Computed values

Compound  Space group  Case  Method  Remark  Result
Ag3AlGa2S6  P31c  -  DFT-PBEsol  -  formation energy from the elements -0.52 eV/atom
RbScSSe  R3m, no. 160  keeping the KScSSe lattice  SevenNet-l3i5 (machine-learned potential)  -  compression modulus 58 GPa
ordered TlBr₀.₈I₀.₂  C2/m, no. 12  -  OFR2  doubtful: it includes the strain energy of another functional's geometry  formation energy from the elements -0.96 eV/atom
InGaAl₂P₂SbAs  Cm, no. 8  ε_biax = -3% in the (010) plane, all other strains zero  PBE0  -  calculated Eg^dir 1.476 eV
PuAl3  R-3m  -  DFT-PBEsol  not the ground state  total magnetic moment per atom 1.35 μB/atom
SrCaNI  R3m, no. 160  -  PET-OMat-S (machine-learned potential)  -  shear modulus (VRH average) 27.41 GPa; Hill Young's modulus EH 68.33 GPa; structural energy difference relative to the R-3m form -0.70 meV atom⁻¹; VRH Poisson's ratio 0.246; longitudinal wave speed cL in a polycrystal 4.295 km s⁻¹; S-wave velocity of the polycrystalline material 2.492 km s⁻¹
HfO2  Pca21  +3.38% shear strain between [010] and [001]  DFT-PBEsol  -  strain energy 3.597 meV atom⁻¹; σ_shear 3.082 GPa
VFeCoNi  Pmmm, no. 47  -  DFT (LDA)  -  mean density of states in a window of roughly ±0.2 eV centred on EF 0.822 states/eV per atom; Fermi-surface average of vF 2.513 10⁵ m/s; spin polarization near the Fermi level -19.28 %; shear modulus (VRH average) 140.2 GPa; Hill Young's modulus EH 354.6 GPa; highest spin moment of any atom 1.347 μ_B
normal spinel Mg₂TiO₄  Fd-3m, no. 227  -  PET-OMat-S (machine-learned potential)  -  V/N 10.8 Å³ per atom
Ti₆HfAl  P-6m2, no. 187  -  DFT-HSE06  -  mean density of states in a window of roughly ±0.2 eV centred on EF 0.507 states/eV per atom
low-cristobalite AlPO₄  C222₁, no. 20  -  WC  doubtful: it includes the strain energy of another functional's geometry  structural energy difference relative to the P6422 form -12.05 meV atom⁻¹
HfCrIr₆  P4/mmm, no. 123  -  DFT-r2SCAN  -  mean density of states in a window of roughly ±0.2 eV centred on EF 0.679 states/eV per atom; spin polarization near the Fermi level 32.16 %; highest spin moment of any atom 2.208 μ_B
K₄WO₅  I4, no. 79  -  DFT-HSE06  -  effective mass of electrons 0.71 m_e
IrAlF6  R-3  -  DFT-r2SCAN  -  V/N 11.3 Å³ per atom
ordered Zn₀.₂₅Hg₀.₇₅S  R3m, no. 160  -  PET-OMAD-S (machine-learned potential)  -  elastic tensor component C44 15.63 GPa; VRH Poisson's ratio 0.370; longitudinal wave speed cL in a polycrystal 3.479 km s⁻¹; S-wave velocity of the polycrystalline material 1.581 km s⁻¹; Debye temperature from elastic wave velocities 184.8 K
Hf₃B₂N  P-3m1, no. 164  -  DFT-HSE06  -  V/N 13.1 Å³ per atom